DFT results

* orthorhombic CaMn<sub>2</sub>O<sub>5</sub> (Pmmn), uniaxial strain ∥ [001]: +3%: M06-SX net spin moment 0.00 μB per atom
* tetragonal Co<sub>2</sub>AgCu (P4mm): hybrid DFT (HSE06) net spin moment 1.01 μB per atom